- wurtzite GaN, (Be_Ga–Al_Ga) defect complex, charge 0, spin 1/2, about Cs symmetry, nucleus: Be with 3 N at 1.71 Å, part of the defect, 2.68 Å from the atom with the most spin: r2SCAN on HSE06 geometries ⁹Be Fermi contact parameter 1.44 MHz, ⁹Be anisotropic hyperfine parameter b (A∥ = a + 2b) -0.45 MHz, quadrupole interaction constant eQV_zz/h for ⁹Be 2.01 MHz, Voronoi atomic spin population ρ 0.002 electrons